PmTb₃N₄ (space group P2/c); r2SCAN; atomic volume: 15.4 Å³ per atom